First-principles data

Task: estimate the r²SCAN result for the point defect C_i in ordered ZnSe0.25S0.75 (P-43m) (atomically ordered alloy).
Answer: nearest-neighbor C-S distance (charge state +2) 1.53 Å, nearest-neighbor C-S distance (charge state +1) 1.60 Å and nearest-neighbor C-S distance (charge state -1) 1.73 Å